DFT results

Q: What does rev-vdW-DF2 give for a 4-atom Cu cluster on α-cristobalite SiO2(101) with 4.9 single silanols per nm² (lowest form found, unreacted with the surface) (remark: the same calculation in r2SCAN+rVV10 missed its lab check; may include a change of the surface itself; the flat form isn't level)?
A: The single-atom removal energy, referenced to an isolated adatom on the surface is 2.11 eV.

Q: What does r2SCAN meta-GGA give for an In atom (bonded to 5 O; 3.85 Å from the defect) at an O vacancy holding one H (charge +1; as H on metal; the missing O was bonded to 1 In and 2 Zn; nearest metals Zn at 1.5 Å, Zn at 1.6 Å, In at 2.5 Å, Ga at 2.9 Å and Zn at 3.4 Å) in low-density amorphous InGaZnO4 (5.53 g/cm³) (remark: such values missed their lab check, which had only other elements; a learned potential made the glass)?
A: The ¹¹⁵In C_Q is -198 MHz and the EFG asymmetry parameter η is 0.68.

Q: What does HSE06 on r2SCAN geometries give for Rh on Si's site at the Frank partial of interstitial type in Si (Fd-3m) (Burgers vector 1/3⟨111⟩, line along ⟨110⟩, fault plane (111), core structure: 5/7 ring, with every atom fourfold, one defect per 15.4 Å of line) (remark: not checked against measurements)?
A: The most stable charge state at the dislocation core with the Fermi level at mid-gap is 0.00 e, the thermodynamically stable defect charge state in bulk, midgap Fermi level is 1 e, the ε(+1/0) − E_VBM,bulk at the core is 0.38 eV, the ε(0/-1) − E_VBM,bulk at the core is 0.77 eV, the ε(+1/0) − E_VBM in the bulk is 0.59 eV and the ε(0/-1) − E_VBM in the bulk is 0.88 eV.

Task: estimate the PBEsol ΔSCF on r2SCAN+rVV10 geometries result for an N atom (in C8H25HfN4; bonded to 2 C and Hf; one of 2 alike) of reacted Hf(NMe2)4 (turned into C8H25HfN4 (with H from the slab, on Hf and O)) on hydroxylated monoclinic HfO2 (001) facet with 7.6 μ-OH groups per nm² (coverage 0.95 per nm²) (remark: its lab check passed, but had no case like this; other products may be lower).
Answer: N 1s binding energy (referenced to the vacuum level of the adsorbate-free surface, calibrated to one measured line) 402.95 eV

Q: What does RPBE//r2SCAN+rVV10 give for the reaction MoO2Br2 → MoOBr2* + O* on clean Mo(110) surface (1.12 nm² cell) (remark: not checked against measurements)?
A: The energy of the adsorbed products relative to the separated reactants is -3.34 eV.

Task: estimate the DFT (PBEsol) result for wz-GaN:Mg,Hf with 8.33% Mg and 8.33% Hf as percentages of all cation sites ((0001) film at 0% biaxial strain, one quasi-random Ga40Mg4Hf4N48 cell) (remark: not checked against measurements).
Answer: piezoelectrically stiffened longitudinal sound velocity along the c axis 7.11 km/s

Task: estimate the HSE06 on r2SCAN geometries result for an In atom (neighbours O at 2.06, 2.16, 2.27 and 2.36 Å; H at 1.83 and 2.04 Å; nearest metal Zn at 3.38 Å; 1.83 Å from the defect) at an O vacancy holding two H (charge 0; as two H on metals; the missing O was bonded to 4 In; nearest metals In at 2.1 Å, In at 2.1 Å, In at 2.3 Å, In at 2.5 Å and In at 3.5 Å) in amorphous In-Zn-O with In:Zn = 1:1 (remark: such values missed their lab check, which had only other elements; a learned potential made the glass; includes a lasting rearrangement of the glass).
Answer: ¹¹⁵In C_Q -307 MHz and EFG asymmetry parameter η 0.56

Q: What does harmonic transition-state theory on r2SCAN+rVV10//rev-vdW-DF2 give for the reaction NH3* + Cl* → NH2* + HCl* on Si-terminated MnP-type RhSi(011) (axes b < a < c) (remark: the same calculation in rev-vdW-DF2 missed its lab check on barriers)?
A: The base-10 logarithm of the per-site reverse rate constant in s⁻¹ at 300 °C and unit coverages is 12.5.

Task: estimate the r2SCAN+rVV10 result for the reaction Ru(dmbd)(CO)3 → Ru(dmbd)(CO)2* + CO* (Ru(dmbd)(CO)3 = tricarbonyl(2,3-dimethylbutadiene)ruthenium) at a full inhibitor layer of ethanol (bound by EtOH → C2H5O* + ½ H2; 5.7 per nm²), less one molecule per cell, on bare Ru(0001) (1.57 nm² cell) (remark: not checked against measurements; the inhibitors move aside, over an unknown barrier).
Answer: energy of the adsorbed products relative to the separated reactants -2.21 eV

Q: What does rev-vdW-DF2//r2SCAN+rVV10 give for the ligand transfer F* + AlCl(CH3)2 → Cl* + AlF(CH3)2, which hands Cl to a top Al atom (originally bonded to 2 O and 2 F) on fluorine-passivated α-Al2O3(0001) with 10.2 fluorine atoms per nm² (1.37 nm² cell) (remark: not checked against measurements; the starting site has a lower form)?
A: The energy of adsorption before the reaction step (negative if bound) is -1.55 eV, the reaction energy from the separated reactants to the separated products is -0.04 eV, the reaction energy from the separated reactants to the adsorbed products, before desorption is -1.71 eV and the desorption energy of the product molecule is 1.68 eV.